Calculations on the gas-phase reaction C6H5NH2 + Si(O)(OSiH3)2 → Si(OH)(OSiH3)2(NHC6H5) (second reactant: a molecular model of a silanone, which is an Si=O; surface modeled: silica) with ωB97X-D3(BJ) yield a Hirshfeld partial charge on Si at the reaction center of the product of 0.58 e.
With ωB97X-D3(BJ), we obtain for the gas-phase reaction CH3C(O)OH + cyclo[CH2SiH2CH2SiH2] → CH3SiH2CH2SiH2OC(CH3)O (second reactant: a molecular model of a carbosilane ring of two Si; surface modeled: a low-k organosilicate) a Hirshfeld partial charge on Si at the reaction center of the product of 0.40 e.